First-principles data

At the mBEEF level, Rb₂Cd₂SSe₂ (No. 12) (remark: doubtful) shows a harmonic mean of the directional hole effective masses of 0.877 m_e.
At the PET-OMAD-S+D3(BJ) (machine-learned potential) level, Na₂YBiTe₄ (No. 10) shows a bulk elastic modulus of 35 GPa.